Within r²SCAN, the neutral Cu vacancy (site 1 of 2) in Cu6Mg6Ca in C2/m, No. 12 (26-atom supercell, elemental reference states) is found to have a ΔE_f of 1.1 eV.
Within rMS-RPBEl, a neutral O interstitial in TaCuAl6 in P4/mmm (32-atom cell, from the pure elements) (remark: doubtful: it includes the strain energy of another functional's geometry) is found to have a ΔE_f of -2.6 eV.
A neutral Hf-on-Ti antisite defect (site 1 of 2) in Ti3HfO8 in Immm, No. 71 (36-atom supercell, elemental reference states) was studied in WC (remark: doubtful: it includes the strain energy of another functional's geometry), where its ΔE_f equals -1.1 eV.
The neutral Ba vacancy in V5Ba2O9 in P4/mmm, No. 123 (32-atom supercell, elemental reference states) was studied in r²SCAN, where its ΔE_f equals 5.7 eV.
The neutral Al vacancy (next to 1 Ag, 8 Al, 1 Cu and 2 W) in Al8CuAgW2 in P312, No. 149 (36-atom supercell, elemental reference states) was studied in MACE-MPA-0 (machine-learned potential), where its ΔE_f equals 1.5 eV.
Within GGA-PBEsol, a neutral Ti-on-Hf antisite (site 2 of 2) in Hf2TiVO8 in Pmmm (36-atom cell, from the pure elements) is found to have a ΔE_f of 1.1 eV.
A neutral Se-on-S antisite defect (site 4 of 6) in Sn3Ti2S6Se4 in P3m1, No. 156 (45-atom supercell, elemental reference states) was studied in rVV10, where its ΔE_f equals 0.4 eV.
Within DFT-LDA, the neutral O vacancy (4-fold site) in Pb2K2Ge2O7 in P-3, No. 147 (26-atom supercell, elemental reference states) is found to have a ΔE_f of 3.7 eV.